wurtzite gallium(III) nitride, lithium incorporated on the gallium sublattice next to silicon incorporated on the gallium sublattice, charge +1, spin 1, about C1 symmetry, nucleus: Ga with 4 N at 1.93 to 1.95 Å, 1.95 Å from the atom with the most spin by HSE06 (remark: the isotropic part lacks core polarization) => ⁶⁹Ga principal hyperfine coupling constant (smallest in magnitude) -48.9 MHz, intermediate-magnitude principal value of the ⁶⁹Ga hyperfine tensor -50.0 MHz, gallium-69 hyperfine parameter along the principal axis of strongest coupling -51.4 MHz